According to r2SCAN meta-GGA, FePt6Cu [Fm-3m] has a local magnetic moment on Fe of 3.54 μ_B, a local magnetic moment on Pt of 0.21 μ_B and a local magnetic moment on Cu of -0.09 μ_B.
At the r2SCAN meta-GGA level, Y$_{3}$GaO (yttrium gallium oxide) [#221] shows an Y–O nearest-neighbor distance of 2.34 Å and an Y–Ga nearest-neighbor distance of 3.31 Å.
According to r²SCAN+rVV10, C$_{13}$H$_{22}$SSi$_{2}$ [#2] has a calculated min. direct gap of 2.26 eV.
At the r2SCAN meta-GGA level, Ca$_{2}$AgGe$_{2}$ (calcium silver germanide) [#127] shows an avg. Bader charge (Ca) of 1.36 e, an avg. Bader charge (Ag) of -0.46 e and an avg. Bader charge (Ge) of -1.13 e.
According to r2SCAN meta-GGA, FeNi$_{4}$Pt intermetallic [#65] has a B$_{0}$ of 216 GPa.
According to r2SCAN meta-GGA, CaFeB$_{4}$ (calcium iron boride) [#55] has a Fe 3d electron count per atom (filled states) of 6.7, an occupied Fe 3d band center relative to the Fermi level of -2.33 eV, a B 2p electron count per atom (filled states) of 2.7 and an occupied B 2p band center relative to the Fermi level of -3.95 eV.
At the r²SCAN+rVV10 level, C$_{13}$H$_{9}$N$_{3}$O$_{6}$S$_{2}$ [#2] shows a m$_{e}$* at 7° from b of 4.2 m₀, an effective mass m$_{n}$* for electrons 23° away from [101] of 7.2 m₀ and an effective mass m$_{n}$* for electrons 22° away from [10$\bar{1}$] of 10 m₀.
According to r²SCAN+rVV10, C16H12N2O5Zn [P21] has a DOS effective mass m$_{d}$* of the conduction band of 19 m₀, an effective density of states at the conduction band edge at room temperature of 2.1e+21 cm⁻³, an energy of the next conduction band above the lowest one of 0.00 eV, a hole effective mass m$_{p}$* of 10 m₀, a hole density-of-states effective mass of 10 m₀ and a 300 K effective density of valence-band states N$_{V}$ of 7.9e+20 cm⁻³.
According to r2SCAN meta-GGA, LaCuAl$_{4}$Ge$_{2}$ (lanthanum copper aluminum germanide) [#166] has a real part of the dielectric function at 633 nm of 14 and an imaginary part of the dielectric constant at a wavelength of 633 nm of 21.
At the r2SCAN meta-GGA level, TiNb$_{3}$Mo$_{4}$ intermetallic [#47] shows a mean atomic volume of 16.4 Å³ per atom.
According to HSE06 hybrid DFT, Ni$_{2}$PdPt$_{6}$ intermetallic [#12] has a calculated E$_{g}$ of 0.00 eV.
According to r2SCAN meta-GGA, MgCo$_{3}$Ga$_{2}$ intermetallic [#123] has a Co–Ga nearest-neighbor distance of 2.44 Å and a Mg–Co nearest-neighbor distance of 2.64 Å.
At the r2SCAN meta-GGA level, La$_{3}$Cu$_{4}$Ga$_{4}$ intermetallic [#71] shows a product of resistivity and electron mean free path along the least favourable axis of 28.4 ×10⁻¹⁶ Ω m².
At the r2SCAN meta-GGA level, EuNi$_{2}$GeSi [#107] shows a Ni–Si nearest-neighbor distance of 2.29 Å, a Ni–Ge nearest-neighbor distance of 2.37 Å and a Eu–Ge nearest-neighbor distance of 3.14 Å.
According to r2SCAN meta-GGA, Ti$_{2}$CrIr$_{2}$PdAl$_{2}$ [#115] has a Ti–Cr nearest-neighbor distance of 2.61 Å, a Ti–Ir nearest-neighbor distance of 2.61 Å, an Ir–Al nearest-neighbor distance of 2.64 Å and a Pd–Al nearest-neighbor distance of 2.64 Å.
At the r2SCAN meta-GGA level, the 193Ir Mössbauer spectrum of Ti2Ir2BiAs [Pm] shows an average isomer shift relative to Ir metal of 0.51 mm/s.